First-principles data

Within rev-vdW-DF2, atomic N coadsorbed with 3.0 preadsorbed CH₂CHCH₂ per nm² on Rh(111) (surface cell area 1.01 nm²) is found to have a nearest surface Rh distance from adsorbate N of 1.90 Å.